{"formula": "clean GaN(10-10)", "case": "surface Ga atom (bonded to 3 N, and to N of the adsorbate; level with the adsorbate-free surface's top heavy atom) beside intact adsorbed NH3, θ = 1.01 nm⁻²", "xc": "PBEsol ΔSCF on r2SCAN+rVV10 geometries", "remark": "its lab check passed, but had no case like this", "core-level Ga 2p3/2 binding-energy shift (relative to the substrate's own line) [eV]": 0.35}